DFT results

Compound  Case  Theory  Remark  ⁶⁷Zn C_Q [MHz]
amorphous mixed oxide of indium, gallium and zinc in the atomic proportions 1:3:6  Zn atom (bonded to 4 O; 3.45 Å from the defect) at an O vacancy holding one H (charge -1; as H on metal; the missing O was bonded to 1 Ga and 3 Zn; nearest metals Ga at 1.8 Å, Zn at 2.0 Å, Zn at 2.0 Å, Zn at 2.6 Å and In at 3.3 Å)  HSE06 on r²SCAN geometries  such values missed their lab check; a learned potential made the glass; it may ionize in a larger cell; metals trap two of the electrons, and in HSE06 such forms are almost never as stable as charge +1  23.4